Relaxed structures from a DFT study of N on O's site near the interface of amorphous Al2O3 on amorphous InGaZn4O7

They can include metastable forms and reference structures, such as a clean host or a free molecule. Learned potentials proposed many of the starting structures, and made any amorphous part.

A periodic cell (Al104Ga22In22NO309Zn88, charge +4, net moment 1 μB), relaxed in HSE06:
546
Lattice="11 11 0 -11 11 0 0 0 25.5228" pbc="T T T"
Al 3.632 12.321 0.013
Zn 3.6 15.348 0.048
O -2.456 7.748 0.134
Zn 0.56 12.326 0.126
O -5.426 14.958 0.132
Zn 0.551 1.328 0.165
O 5.543 14.878 0.156
Zn 2.345 17.87 0.225
Al -0.313 4.575 0.324
Zn 2.232 6.953 0.339
Zn -0.502 7.889 0.337
Zn -5.916 8.631 0.342
Zn 5.077 8.604 0.347
Al -0.349 15.59 0.307
O -2.463 18.627 0.31
Ga -4.349 11.499 0.446
Zn -0.457 18.881 0.408
O -3.997 9.734 0.549
Ga 6.659 11.451 0.499
In -3.643 16.699 0.484
In -3.439 5.807 0.625
O 7.005 9.672 0.598
O -7.812 8.792 0.748
O 3.205 8.82 0.756
Zn -2.388 13.318 1.345
O 3.014 5.599 1.398
O 6.007 7.131 1.411
O -4.999 7.191 1.386
Zn 8.63 13.272 1.401
O 2.99 16.579 1.428
O 3.997 12.838 1.674
O -7.043 12.851 1.653
O -0.561 1.548 1.823
O -0.569 12.571 1.797
O -3.219 3.942 2.049
O -4.131 12.401 2.045
O -3.244 15.061 1.982
O -0.129 4.47 2.111
O 0.891 7.57 2.083
In -3.259 8.425 2.058
O 6.883 12.307 2.116
O -0.224 15.515 2.127
O 0.809 18.589 2.112
In 7.693 8.414 2.157
In -5.335 14.187 2.224
In 5.756 14.161 2.24
Zn 4.444 6.495 2.395
Zn 4.47 17.507 2.351
Zn 1.387 5.663 2.546
O -2.357 6.562 2.504
Zn 1.356 16.722 2.545
Zn -8.643 8.873 2.564
Zn 2.362 8.872 2.566
Zn -0.302 10.882 2.705
Zn 10.661 10.897 2.782
O -1.462 9.341 2.904
O -9.344 10.675 3.015
O 1.693 10.682 2.995
Ga 3.089 11.946 3.008
Ga -7.948 11.954 3.006
O -1.512 20.372 2.987
Zn 0.342 2.792 3.146
Zn 0.365 13.747 3.138
O 4.827 4.84 3.335
O 4.912 15.854 3.27
O -2.519 17.794 3.309
Zn -0.511 7.668 3.466
In -1.982 15.701 3.548
In -2.067 4.815 3.607
O -7.209 7.89 3.595
O 3.787 7.906 3.611
O -4.043 9.55 3.585
Zn -0.48 18.75 3.559
O 6.927 9.516 3.732
Zn -4.725 11.548 3.714
O 2.179 2.419 3.787
O -6.635 10.955 3.801
O 2.206 13.422 3.779
O 4.4 10.988 3.869
Zn 6.328 11.607 3.86
O -5.561 13.454 4.276
O 1.97 5.433 4.434
Zn -5.714 8.917 4.399
O 5.535 13.515 4.373
O 1.972 16.439 4.425
Zn 5.199 8.963 4.473
Ga -2.35 10.003 4.523
In 3.488 14.853 4.562
O -0.798 3.401 4.679
In 3.422 3.807 4.715
Ga 8.643 9.967 4.664
O -0.683 11.125 4.73
O -0.745 14.329 4.689
Zn -5.225 5.707 4.804
O 0.947 8.416 4.833
O 10.264 11.121 4.823
Zn -5.2 16.618 4.811
O 0.97 19.429 4.839
O -1.066 6.354 4.97
Zn 2.579 7.282 5.037
Zn -9.899 10.4 5.044
Zn 1.129 10.373 4.994
O -3.405 15.811 5.119
Zn 2.632 18.291 5.059
O -3.324 11.463 5.193
O -0.928 17.261 5.16
Ga -2.818 17.868 5.222
O -3.412 5.003 5.271
O 7.66 11.378 5.403
O -4.646 7.364 5.517
O 6.395 7.254 5.608
In 0.363 4.84 5.707
Zn -6.731 11.448 5.695
Zn 4.251 11.522 5.722
O -2.095 8.69 5.802
In 0.433 15.801 5.754
Ga -2.869 6.872 5.872
Zn -1.521 12.498 5.867
O -2.088 19.525 5.874
Zn 9.419 12.528 5.963
In -4.474 14.043 5.958
O 4.625 15.652 6.063
O -5.825 9.768 6.155
O -8.592 11.227 6.21
O 2.404 11.15 6.224
In 6.449 14.242 6.181
O -6.181 15.48 6.152
O 4.989 9.698 6.282
In -0.253 8.016 6.517
In -0.163 18.979 6.539
O 1.838 3.59 6.593
O 1.758 14.541 6.721
O 3.269 7.474 6.826
O -7.737 7.782 6.82
Zn -4.293 10.851 6.819
Zn 1.514 1.686 7.032
Zn 6.6 10.889 6.964
O -5.629 12.512 7.004
O 5.332 12.471 7.041
Zn 1.542 12.612 7.051
O -2.912 13.197 7.102
Zn -5.704 8.13 7.158
O 8.161 13.435 7.166
Zn 5.781 8.231 7.298
O 0.42 6.18 7.357
Zn 3.037 9.484 7.354
O 0.689 17.242 7.418
Zn 4.316 5.766 7.469
Zn -8.263 9.622 7.46
O -0.303 1.487 7.599
O -0.289 12.345 7.577
O 0.756 20.398 7.639
O -2.347 6.926 7.707
O 0.957 9.141 7.742
Zn 4.666 16.139 7.958
O 6.239 15.076 8.18
N -2.435 15.477 8.154
O -2.22 16.782 8.188
Zn 2.003 6.979 8.262
Zn 2.43 17.871 8.28
O 6.756 9.625 8.448
Ga 2.021 3.907 8.474
O -5.434 6.808 8.524
O -4.161 9.854 8.456
Zn -6.795 12.209 8.541
Zn -1.172 13.78 8.525
Ga 1.943 14.848 8.548
O -3.731 15.255 8.477
Zn -1.278 2.899 8.555
O 5.447 6.85 8.633
Zn 0.173 10.686 8.617
Zn 4.211 12.228 8.612
Zn 0.034 21.85 8.646
Zn -3.978 13.169 8.712
O 3.055 5.299 8.84
Zn -3.703 5.684 8.791
Zn 6.997 13.431 8.832
Zn -0.779 5.756 8.941
O -7.145 10.332 8.903
O 2.518 13.139 8.932
O -8.446 13.171 8.863
In -2.695 8.572 9.041
O 3.832 10.328 8.963
Zn -0.409 16.878 9.006
O 3.089 16.129 9.122
O -2.228 4.516 9.332
O 0.411 4.021 9.37
O 0.285 15.032 9.38
Zn -4.083 16.929 9.406
O -1.458 10.139 9.651
In 8.073 8.902 9.841
O 9.54 10.298 9.807
O -5.328 12.514 9.886
O 2.464 18.743 9.945
O 2.536 7.673 9.989
O 5.696 12.423 9.958
Zn -5.26 10.297 10.083
O 8.558 13.134 10.114
O -2.375 13.178 10.056
Zn 5.551 10.317 10.153
O -0.441 7.125 10.268
Zn 4.477 7.172 10.295
O -9.807 11.005 10.253
O 1.177 10.999 10.281
O -3.436 7.183 10.377
Zn -5.456 7.329 10.396
O -0.43 18.048 10.467
O -3.411 18.146 10.649
In -8.105 9.669 10.686
In 2.789 9.687 10.741
Ga -2.354 11.412 10.75
In -8.883 12.738 10.945
Ga 8.611 11.542 10.952
In 2.154 12.722 11.027
Ga -2.598 3.775 11.114
Ga 1.149 7.247 11.141
O -6.175 8.921 11.248
Ga 1.219 18.311 11.191
Zn 0.37 4.412 11.324
O 4.705 8.873 11.265
O 7.26 10.324 11.287
Zn 3.506 16.126 11.261
Zn -0.245 9.949 11.392
O -3.805 10.577 11.372
Ga -5.644 13.47 11.414
Ga 5.409 13.512 11.418
Ga -2.672 14.438 11.426
O -4.426 14.917 11.372
O 6.584 14.95 11.358
Zn 0.387 15.427 11.42
O -7.333 14.161 11.466
O 3.708 14.206 11.49
Zn -0.141 21.105 11.475
Zn -1.995 7.03 11.696
O -1.504 15.803 11.714
O -1.407 5.001 11.837
O -7.504 11.378 11.799
O 3.524 11.362 11.831
Zn -1.906 17.913 11.847
O -6.041 6.204 11.941
O 4.883 6.148 12
O 1.204 8.835 12.048
Zn 3.413 4.93 12.07
O -1.119 11.529 12.072
O 1.733 16.744 12.086
O 1.254 19.903 12.085
O 0.726 2.699 12.162
O 1.625 5.763 12.159
O 0.755 13.705 12.185
O 9.783 11.479 12.316
O -1.592 8.75 12.608
O -1.569 19.704 12.625
Zn -4.535 5.351 12.804
Zn -4.546 16.356 12.819
O -2.552 2.688 12.884
Zn -6.258 7.904 12.989
Zn 4.78 7.906 13.003
Zn -3.283 9.66 13.001
O -2.568 13.5 13.021
Zn 7.801 9.613 13.099
O 5.673 12.633 13.122
Ga -0.81 2.089 13.209
O -5.402 12.648 13.151
Ga -0.752 12.969 13.176
Al -6.91 11.529 13.419
Al 4.164 11.543 13.439
O -3 6.301 13.601
O -2.957 17.23 13.617
Zn -0.003 8.649 13.713
Zn 0.036 19.617 13.71
Zn -1.342 5.339 13.793
Zn -1.326 16.256 13.823
O 3.004 7.539 13.881
O 3.003 18.543 13.876
O 2.791 4.476 14.141
Al 1.933 6.125 14.092
O 6.398 8.346 14.102
O -4.626 8.394 14.092
Ga 7.123 13.463 14.134
Zn 4.334 14.274 14.132
Al 2.017 17.067 14.059
Zn 1.59 2.695 14.152
O 0.166 6.75 14.232
Ga -3.945 13.349 14.225
Zn 1.625 13.674 14.188
Zn -6.646 14.18 14.245
O 2.737 15.422 14.245
O 0.198 17.672 14.18
O -6.774 9.989 14.339
O 4.256 9.975 14.338
O -7.818 12.648 14.324
O 3.247 12.662 14.32
O 6.183 15.099 14.345
O -0.47 3.778 14.39
O 0.271 12.214 14.422
O -0.499 14.687 14.384
O -4.801 15.065 14.364
O 0.21 1.295 14.462
O -3.793 10.723 14.61
O 7.215 10.675 14.613
O 1.257 9.632 14.866
O 1.245 20.651 14.861
Al -3.429 7.355 14.985
Al -8.144 8.92 14.96
Al 2.87 8.917 14.959
Al -3.402 18.321 14.99
Al -5.2 9.802 15.261
Al 5.812 9.78 15.278
Al -10.632 11.025 15.58
Al 0.384 10.995 15.599
O -3.205 12.893 15.844
O 7.809 12.911 15.77
O -1.903 18.815 15.824
O 1.73 5.963 15.935
O -1.926 7.825 15.852
O 4.323 5.702 16.013
O -1.286 10.426 15.96
O 9.712 10.424 15.951
Al -2.875 11.183 16.024
Al 8.135 11.205 15.996
O 4.32 16.706 16.01
O 1.766 16.999 15.951
Al 0.138 17.735 16.025
Al -0.228 3.808 16.116
Al 0.107 6.754 16.052
Al -0.237 14.769 16.113
Al -5.104 15.797 16.092
Al 5.884 15.802 16.077
O 1.517 3.272 16.231
Al 2.936 4.487 16.168
O -4.213 6.405 16.214
O -6.389 14.256 16.223
O 4.606 14.264 16.185
Al 2.945 15.457 16.159
O -4.207 17.394 16.212
O 1.491 14.252 16.259
O -0.916 16.411 16.54
O -0.92 5.43 16.588
O -7.818 8.401 16.597
O 3.19 8.386 16.598
O -5.66 11.176 16.564
O 5.341 11.162 16.562
O -4.597 8.92 16.687
O 6.424 8.912 16.699
O -3.613 4.176 16.983
Al -1.268 8.979 16.992
O -3.61 15.174 17.004
Al -1.262 19.975 16.977
O 0.334 8.206 17.081
O -10.113 11.56 17.087
O 0.889 11.552 17.099
Al 4.851 12.79 17.122
O 0.33 19.191 17.064
O -1.144 2.899 17.241
Al -6.148 12.779 17.174
O -1.15 13.893 17.261
Al 3.558 6.519 17.445
Al 3.525 17.501 17.428
Al 1.621 2.015 17.526
Al 1.626 13.005 17.549
Al 7.964 13.555 17.534
Al -2.447 5.359 17.562
Al -3.037 13.556 17.573
Al -2.421 16.345 17.558
O 7.745 11.029 17.733
Al -4.577 7.462 17.789
Al 6.449 7.467 17.798
Al 1.925 8.65 17.844
O -3.259 11.001 17.756
Al 1.915 19.64 17.834
O 3.05 4.769 17.93
O -7.723 12.529 17.945
O 3.294 12.533 17.939
O 3.05 15.744 17.93
Al -4.914 10.245 17.985
Al 6.099 10.258 17.988
O -4.818 13.345 18.247
O 6.177 13.339 18.216
O -5.965 6.545 18.433
O 5.062 6.546 18.438
O -3.191 17.597 18.545
O -3.217 6.602 18.561
O 2.436 7.201 18.633
O 2.417 18.192 18.631
O -1.516 9.433 18.682
O -1.525 20.434 18.671
O -8.797 10.026 18.837
O 2.234 10.039 18.838
O 1.094 2.969 18.906
O 1.103 13.947 18.935
Al -0.798 3.077 19.099
O -1.832 4.575 19.107
O -5.042 8.813 19.061
O 5.977 8.82 19.063
O -2.198 12.9 19.106
O 8.799 12.905 19.084
Al -0.786 14.069 19.116
O -1.813 15.574 19.107
Al 8.945 11.147 19.249
Al -7.686 11.327 19.247
O -5.921 11.135 19.309
Al -2.054 11.139 19.256
O 5.098 11.132 19.332
Al 3.339 11.347 19.255
Al 2.502 4.199 19.477
Al 2.518 15.191 19.489
Al 5.745 14.096 19.73
Al -5.264 14.11 19.751
O -4.544 4.691 20.061
O 1.135 5.295 20.075
Al -5.807 5.925 20.079
Al 5.2 5.938 20.09
O 0.738 8.412 20.133
Al -0.989 8.5 20.066
O -7.069 14.12 20.079
O 3.945 14.105 20.103
O -4.54 15.701 20.072
O 1.139 16.284 20.076
Al -2.809 16.626 20.147
Al -1.01 19.519 20.076
Al -2.821 5.626 20.156
O 0.716 19.403 20.154
Al 2.023 6.962 20.332
O -0.317 11.248 20.261
O 10.664 11.236 20.269
Al 2.015 17.952 20.334
Al -9.827 10.135 20.419
Al 1.19 10.146 20.415
O -1.67 6.997 20.466
O -1.692 18.015 20.466
O 3.573 5.588 20.628
Al -5.972 8.636 20.558
Al 5.033 8.658 20.555
O -3.255 10.798 20.554
O 7.764 10.806 20.57
O 3.573 16.569 20.635
O -8.565 11.415 20.787
O 2.451 11.428 20.79
O -0.465 3.007 20.938
Al -4.906 11.342 20.85
Al 6.114 11.346 20.869
O -7.699 8.325 20.969
O 3.31 8.342 20.969
O -0.458 14.018 20.954
O -5.155 7.157 21.183
O 5.862 7.18 21.178
O -5.138 13.058 21.158
O 5.9 13.066 21.156
Al 0.569 4.342 21.411
Al 0.588 15.344 21.424
O -1.464 9.186 21.645
O -5.723 9.986 21.64
Al -0.26 1.409 21.674
O 5.306 9.982 21.661
Al -0.246 12.412 21.669
O -1.492 20.177 21.674
Al -6.818 13.616 21.819
Al 4.25 13.627 21.847
O 2.192 3.738 22.026
O -2.625 5.545 22.025
O -2.601 16.525 22.004
O 1.829 6.641 22.128
O 2.2 14.751 22.061
O 1.832 17.619 22.135
Al -1.974 7.29 22.187
Al -2.6 10.467 22.214
Al -1.974 18.277 22.194
Al 8.396 10.473 22.253
O -10.064 10.066 22.364
O 0.958 10.072 22.353
Al 3.273 5.339 22.484
O -1.763 12.109 22.504
Al 3.291 16.329 22.505
Al -8.667 11.303 22.579
Al 2.354 11.317 22.579
O 9.246 12.097 22.555
Al -8.028 8.061 22.731
Al 2.967 8.071 22.733
O -7.069 12.14 22.776
O 3.959 12.146 22.789
O -6.324 15.06 22.776
O 4.713 15.073 22.819
O 1.062 1.608 22.938
O -0.207 4.8 22.952
Al 5.956 7.23 23.045
O -3.375 7.943 22.979
O -4.168 11.305 22.98
O 6.839 11.316 22.996
O 1.063 12.609 22.956
O -0.194 15.792 22.968
O 4.199 6.83 23.141
Al -5.029 7.214 23.065
O 7.648 7.867 23.066
O -6.794 6.826 23.163
Al -2.036 4.573 23.329
O -0.57 7.489 23.278
Al -0.386 9.311 23.347
O -3.446 14.359 23.349
Al -2.027 15.547 23.301
O -0.575 18.474 23.286
Al -5.945 10.555 23.362
Al 5.075 10.555 23.381
O 7.567 14.368 23.396
Al -0.396 20.293 23.368
O -7.75 9.83 23.477
O 3.262 9.839 23.481
Al -3.104 12.642 23.503
Al 0.816 6.346 23.633
Al 7.9 12.65 23.552
Al 0.808 17.343 23.635
Al 1.642 3.258 23.758
Al 1.645 14.27 23.779
O -2.037 9.943 23.884
O 8.944 9.896 23.931
Al -4.976 15.171 23.894
Al 6.053 15.209 23.981
O 2.275 5.085 24.063
O 5.767 8.847 24.087
O -5.249 8.864 24.069
O 2.299 16.098 24.102
O -4.521 16.838 24.095
O -4.464 5.873 24.192
O 1.929 7.865 24.205
O 1.916 18.864 24.19
Al -3.312 8.89 24.523
Al 7.712 8.816 24.598
O -7.974 13.741 24.748
O 3.001 13.72 24.777
Al -8.893 9.55 24.988
Al 2.119 9.56 24.985
O 0.4 3.157 25.093
O -1.922 4.731 25.112
O 0.295 9.542 25.068
O -5.955 11.406 25.056
O 5.061 11.374 25.086
O 0.389 14.173 25.11
O -1.955 15.735 25.083
O 0.285 20.52 25.085
O -2.98 12.479 25.228
O 8.011 12.445 25.274
O 0.347 6.14 25.407
O 0.356 17.135 25.419
Zn 3.574 4.405 25.512
O -8.831 11.3 25.491
O 2.183 11.3 25.511
Al -7.392 12.329 25.517
